Simulation summary

Fe14CoNi (Cmmm), -1% (001) biaxial strain by PBEsol => a-axis lattice constant 5.537 Å, lattice parameter b 7.845 Å, unit-cell edge length c 7.963 Å, calculated density 8.637 g cm⁻³, average nearest-neighbor distance 2.400 Å, d_min(Co–first shell) 2.400 Å
RbO3Cl (R3m) by r2SCAN => calculated bandgap energy 5.67 eV